crystal; space group; system; theory; E_strain [meV/atom]; ⟨σ_∥⟩ (tension positive) [GPa]
tetragonal Cu2PS4; #121; -1.2% (001) biaxial strain; SevenNet-l3i5 (machine-learned potential); 0.369; -0.244